Within r²SCAN on HSE06 geometries, Hg substituting for Al in α-aluminum(III) oxide [No. 167] (charge 0, spin 1/2, about C1 symmetry, nucleus: O with 3 Al at 1.80 to 1.92 Å and 1 Hg at 2.09 Å, 2.83 Å from the atom with the most spin) is found to have a quadrupole coupling eQVzz/h of ¹⁷O of 2.41 MHz and a net spin on the atom (in its Voronoi cell) of 0.039 electrons. Fe on Ti's site in rutile TiO2 [P42/mnm] (charge -1, spin 5/2, about D2h symmetry, nucleus: O with 2 Ti at 1.90 to 1.91 Å and 1 Fe at 2.02 Å, 2.02 Å from the atom with the most spin, mean of 2 alike) was studied in r²SCAN on HSE06 geometries, where its quadrupole coupling eQVzz/h of ¹⁷O equals -1.99 MHz and its net spin on the atom (in its Voronoi cell) equals 0.082 electrons. An O-site vacancy neighboring Ge substituting for Zr in monoclinic zirconium(IV) oxide (charge +1, spin 1/2, on the O site with 3 Zr at a mean 2.09 Å, about C1 symmetry, nucleus: O with 3 Zr at 2.04 to 2.21 Å, 2.81 Å from the atom with the most spin) was studied in r²SCAN on HSE06 geometries (remark: this charge is never the stable one), where its quadrupole coupling eQVzz/h of ¹⁷O equals 1.20 MHz and its net spin on the atom (in its Voronoi cell) equals 0.067 electrons. Within r²SCAN on HSE06 geometries, Br on O's site in monoclinic HfO2 [P21/c] (charge +2, spin 1/2, on the O site with 3 Hf at a mean 2.08 Å, about C1 symmetry, nucleus: O with 3 Hf at 2.04 to 2.15 Å, 2.64 Å from the atom with the most spin) (remark: this charge is never the stable one) is found to have a quadrupole coupling eQVzz/h of ¹⁷O of -0.76 MHz and a net spin on the atom (in its Voronoi cell) of 0.043 electrons.